Calculated properties

DD-PBE0 on HSE06 geometries run on alpha-Al2O3, point defect W_i, charge +2, spin 1, about S6 symmetry, nucleus: W with 6 O at 2.08 Å and 2 Al at 2.31 Å, part of the defect and with the most spin (remark: transition-metal guests' couplings missed their lab check; much of the isotropic part may be the PAW potential's error; the PAW potential made test molecules' isotropic parts too large; the orbital term is left out, and may be large; the isotropic part lacks core polarization) finished: ¹⁸³W isotropic hyperfine coupling constant = -241 MHz